Calculations on the band of the O-H stretch of weakly hydrogen-bonded OH bonded to Si (one mode per cell) at the reacting site after the step O-H* + SiMe3(NC4H8) → O-SiMe2(NC4H8)* + CH4 on hydroxylated α-cristobalite SiO2(101) (single silanols, 4.9 OH/nm²) (1.6 nm² supercell) with r²SCAN+rVV10 (remark: such values missed their lab check in r2SCAN+rVV10; the product may have lower forms; rough for a hydrogen-bonded group) yield an anharmonic wavenumber (Morse estimate) of 3511 cm-1.
With r²SCAN+rVV10, we obtain for the band of the antisymmetric N-H stretch of weakly hydrogen-bonded NH2 bonded to Si (one mode per cell) at the reacting site after the step N-H* + Ru(EtCp)(dmpd) → N-Ru(EtCp)* + Hdmpd (dmpd = 2,4-dimethylpentadienyl) on β-Si3N4(0001) with 6.0 NH2 and 6.0 NH per nm² (1.5 nm² cell) (remark: such values missed their lab check in r2SCAN+rVV10; the product may have lower forms; rough for a hydrogen-bonded group) an anharmonic wavenumber (Morse estimate) of 3428 cm-1.
Calculations on the band of the N-H stretch of weakly hydrogen-bonded NH bonded to three Al (the lower in wavenumber of 2 such; one mode per cell) at the reacting site after the step O-H* + MoO2Cl2 → O-MoO2Cl* + HCl on (10-10) face of AlN whose topmost Al atoms each carry one OH and whose topmost N atoms each carry one H (0.9 nm² supercell) with r²SCAN+rVV10 (remark: the product may have lower forms; rough for a hydrogen-bonded group) yield an anharmonic wavenumber (Morse estimate) of 3175 cm-1.
With r²SCAN+rVV10, we obtain for the band of the S-H stretch of weakly hydrogen-bonded SH2 bonded to Zn (one mode per cell) at the reacting site after the step S-H* + HfCl4 → S-HfCl3* + HCl on H2S/zb-ZnS(110) (one molecule per top-layer Zn, 1/3 dissociated into SH and H) (1.2 nm² supercell) (remark: the product may have lower forms; rough for a hydrogen-bonded group) an anharmonic wavenumber (Morse estimate) of 2286 cm-1.
With r²SCAN+rVV10, we obtain for the band of the O-H stretch of hydrogen-bonded OH bonded to two Hf (the higher in wavenumber of 2 such; one mode per cell) at the reacting site after the step O-H* + MoOCl4 → O-MoOCl3* + HCl on hydroxylated monoclinic HfO2(-111), with 2.3 terminal OH and 2.3 bridging OH per nm² (1.3 nm² cell) (remark: such values missed their lab check in r2SCAN+rVV10; other bonds also changed, which the equation doesn't show; the product may have lower forms; rough for a hydrogen-bonded group) an anharmonic wavenumber (Morse estimate) of 3211 cm-1.
Calculations on the band of the O-H stretch of weakly hydrogen-bonded OH bonded to Ga (one mode per cell) at the reacting site after the step O-ZrCl3* + H2O → O-ZrCl2(OH)* + HCl (earlier: ZrCl4 binds at O-H and loses Cl as HCl) on amorphous InGaZnO4 with 6.9 OH per nm² (1.2 nm² cell) with r²SCAN+rVV10 (remark: such values missed their lab check in r2SCAN+rVV10; one small patch, and a learned potential made the glass; other bonds also changed, which the equation doesn't show; the product may have lower forms; rough for a hydrogen-bonded group) yield an anharmonic wavenumber (Morse estimate) of 3528 cm-1.